Computed values

crystal & space group & system & theory & remark & result \\
\hline
LiScSe$_{2}$ & P$\bar{3}$m1 & - & PBEsol on HSE06 bands+SOC & - & electron mobility at 300 K (mean over directions) 40.88 cm²/(V s); electron mobility at 300 K (in the basal plane) 48.53 cm²/(V s); electron mobility at 300 K (along c) 25.58 cm²/(V s); hole mobility at 300 K (mean over directions) 71.25 cm²/(V s); hole mobility at 300 K (in the basal plane) 100.1 cm²/(V s); hole mobility at 300 K (along c) 13.54 cm²/(V s) \\
BaAg2SiS2Te2 & C2 & - & r2SCAN+SOC & - & volume 28 Å³/atom \\
Hf$_{2}$NiAl & Pmm2 & - & optB86b-vdW & - & density of states within about 0.2 eV of the Fermi level 0.932 states/eV per atom; mean Fermi velocity 2.188 10⁵ m/s \\
B20 MnSi & - & biaxial ε$_{∥}$ = +0.75%, (001) plane & r²SCAN & - & lowest optical phonon at the zone centre (negative if imaginary) 188.8 cm⁻¹ \\
SnGe$_{4}$C & I$\bar{4}$m2 & biaxial ε$_{∥}$ = -0.75%, (001) plane & r²SCAN & - & energy relative to the unstrained cell 1.188 meV/atom; mean in-plane stress, positive in tension -1.085 GPa \\
AlB$_{2}$N$_{3}$ & P3m1 & - & PBEsol on HSE06 bands+SOC & - & electron mobility at 300 K (mean over directions) 349.2 cm²/(V s); electron mobility at 300 K (in the basal plane) 293.9 cm²/(V s); electron mobility at 300 K (along c) 459.8 cm²/(V s); electron mobility at 300 K (along the stress) 293.9 cm²/(V s); electron mobility at 300 K (across the stress, on average) 376.9 cm²/(V s); hole mobility at 300 K (mean over directions) 40.72 cm²/(V s) \\
ScAl$_{3}$N$_{4}$ & Amm2 & - & HISS & - & highest zone-centre vibration of the computed cell 852.7 cm⁻¹ \\
HfNi$_{4}$Au & F$\bar{4}$3m & - & GGA-PBEsol & without LO-TO splitting & highest zone-center phonon frequency 384 cm-1 \\